Calculated properties

According to DFT (LDA), the (11-20) surface of Cs2K2HgSb2 in R-3m (9.1 Å film) has an electron affinity χ of 1.9 eV. At the DFT-PBEsol level, a (001) film of PbF3 (about 9 Å thick, with Cl for the outermost F) shows an electron affinity χ of 5.6 eV. At the DFT-PBEsol level, the (100) surface plane of Zn$_{4}$CdSeTe$_{4}$ in Imm2, no. 44 (8.6 Å thick film) shows an electron affinity χ of 3.6 eV. According to r²SCAN+D4, the (110) surface plane of Zn$_{2}$CdRb$_{2}$O$_{4}$ in C2/m, no. 12 (13.1 Å thick film) has an electron affinity χ of 2.1 eV. At the DFT-HSE06 level, a neutral Si-site vacancy ($\mathrm{V_{Si}}$) in a sheet of AlPSiS (supercell size: 48 atoms) (remark: doubtful) shows an electron affinity χ of 5.6 eV. According to DFT-HSE06, a Te-for-Se substitution ($\mathrm{Te_{Se}}$) (site 1 of 3) in a sheet of ordered HfS$_{0.5}$Se$_{1.5}$ (1 out of 18) has an electron affinity χ of 4.8 eV. At the GAM level, an ultrathin sheet of SnCu$_{2}$Br$_{6}$ shows an electron affinity χ of 5.3 eV. According to DFT-r2SCAN, an ultrathin sheet of ZnSn$_{3}$O$_{4}$ in Amm2, no. 38 (N = 3 layers) (remark: doubtful) has an electron affinity χ of 2.7 eV. At the DFT-PBEsol level, the (100) surface of Cs2NiH4 in I4/mmm (15.2 Å film) shows an electron affinity χ of 1.9 eV. According to DFT-PBEsol, the (010) surface of GaAl2PSb2 in Cm (6.3 Å film) has an electron affinity χ of 5.0 eV. Measurements on Y2O3 (Ia-3) find an electron affinity of 1.84 eV. At the DFT-HSE06 level, the (001) surface plane of Gd2S3-type yttrium sesquioxide (12.8 Å thick film) shows an electron affinity χ of 1.3 eV. According to DFT-PBEsol, the (10-10) surface plane of AlIn$_{2}$As$_{3}$ in P6$_{3}$mc, no. 186 (3.6 Å thick film) has an electron affinity χ of 3.6 eV. At the r²SCAN+SOC level, the (11-20) surface plane of TiTa$_{2}$SiC$_{4}$ in P3m1, no. 156 (4.9 Å thick film) shows an electron affinity χ of 4.0 eV. According to r²SCAN+rVV10, an ultrathin sheet of AlCoCl$_{6}$ in C2, no. 5 (N = 2 layers) has an electron affinity χ of 5.5 eV. According to DFT-PBEsol, the (100) surface plane of Cu$_{2}$GeSSe$_{2}$ in Cmc2$_{1}$, no. 36 (5.8 Å thick film) has an electron affinity χ of 4.5 eV. At the MS2 level, an ultrathin sheet of Sn$_{3}$Nb$_{2}$S$_{6}$Se$_{4}$ in Cm, no. 8 (N = 2 layers) (remark: doubtful) shows an electron affinity χ of 5.5 eV. According to DFT-PBEsol, the (010) surface plane of thallium manganese trichloride in Pnma, no. 62 (5.6 Å thick film) has an electron affinity χ of 4.1 eV. At the DFT-r2SCAN level, the (11-20) surface plane of LaK$_{3}$Br$_{6}$ in R-3, no. 148 (16.5 Å thick film) shows an electron affinity χ of 2.9 eV. Experiment gives CuSbS2 (phase not stated) an electron affinity of 3.43 eV (measured ionisation energy minus 300 K indirect gap, XPS and optical absorption). At the DFT-HSE06 level, the (110) surface of CuSbS2 in C2/c (9.8 Å film) (remark: doubtful: this k-mesh is coarse for a metal) shows an electron affinity χ of 4.4 eV. At the DFT-r2SCAN level, the (100) surface of SiSn in Pmna (8.3 Å film, hydrogen-capped) shows an electron affinity χ of 3.7 eV. At the optB86b-vdW level, the (100) surface of HfSn2GeO8 in Cmmm (9.9 Å film) shows an electron affinity χ of 5.9 eV. At the DFT-r2SCAN level, a slab model of the (001) surface of TiRbSe$_{2}$ (slab thickness of about 8 Å, indexed in the ordered cell, Se atoms nearest the surface replaced with Te) shows an electron affinity χ of 4.3 eV. According to r²SCAN+D3(BJ), an ultrathin sheet of SnGeSb$_{4}$Te$_{8}$ in Pm, no. 6 (1-layer) (remark: doubtful) has an electron affinity χ of 4.9 eV. At the DFT-r2SCAN level, the (001) surface plane of InKGe$_{2}$O$_{6}$ in C2/c, no. 15 (10.9 Å thick film) shows an electron affinity χ of 4.2 eV. At the DFT-HSE06 level, the (11-20) surface plane of barium nickel trioxide in P6$_{3}$mc, no. 186 (5.6 Å thick film) shows an electron affinity χ of 3.1 eV. According to DFT-PBEsol, the (110) surface plane of magnesium carbodiimide in I-42d, no. 122 (12.6 Å thick film) (remark: doubtful: the cells may differ in a second way, such as a distortion that only some of them made, so their differences needn't come from the stated change) has an electron affinity χ of 2.3 eV. According to HISS, the (110) surface plane of anhydrous magnesium sulfate in I4$_{1}$/amd, no. 141 (4.7 Å thick film) has an electron affinity χ of 2.1 eV. According to HSE12s, a slab model of the (001) surface of ordered Mg$_{0.2}$Cd$_{0.8}$O (ca. 9 Å thick, outermost cadmium exchanged for calcium) has an electron affinity χ of 1.7 eV. At the HISS level, the (11-20) surface plane of BiCuBa in P-6m2, no. 187 (9.3 Å thick film) shows an electron affinity χ of 2.6 eV. At the DFT-HSE06 level, the (100) surface plane of matlockite-type BaFI (11.5 Å thick film) shows an electron affinity χ of 1.3 eV. According to PBEsol+D3(BJ), the (001) surface plane of distrontium silicate in Fddd, no. 70 (12.9 Å thick film) has an electron affinity χ of 2.0 eV. At the DFT (LDA) level, an ultrathin sheet of Sn$_{2}$HfSe$_{6}$ in P-31m, no. 162 (1-layer) shows an electron affinity χ of 6.0 eV.